Simulation summary

r²SCAN gives InGaNSb in Pmn2₁ a mean atomic volume of 19.5 Å3/atom. MACE-MPA-0+D3(BJ) (machine-learned potential) gives AgInSTe in I2₁2₁2₁ (remark: without LO-TO splitting) a highest phonon wavenumber at q = 0 (without LO–TO splitting) of 279 cm^-1. LDA predicts that LiBaAs in P-6m2 has a theoretical minimum direct energy gap of 0.440 eV. MGGAC gives RaAlO₆I in P312 an effective mass of electrons of 0.58 m_0. r²SCAN predicts that ordered CaSe₀.₂₅Te₀.₇₅ in Cmmm (uniaxial strain ∥ [010]: -3%) has an E_strained − E_unstrained of 8.955 meV per atom and a σ_uniaxial (tensile > 0) of -3.277 GPa. HSE predicts that YRh₂Sn in I4/mmm ([110]–[001] shear strain: +3%) has an average DOS within approximately ±0.2 eV of the Fermi level of 0.260 states/eV per atom, a mean magnitude of the group velocity on the Fermi surface of 7.646 10⁵ m/s, an E_strained − E_unstrained of 3.462 meV per atom and a τ of 2.121 GPa. SevenNet-l3i5 (machine-learned potential) gives MgGeZn₃O₅ in Imm2 (remark: without LO-TO splitting) a highest phonon wavenumber at q = 0 (without LO–TO splitting) of 529 cm^-1. GFN1-xTB (tight binding) gives Pb3Bi2Se6 in R-3m a mean atomic volume of 25.9 Å3/atom.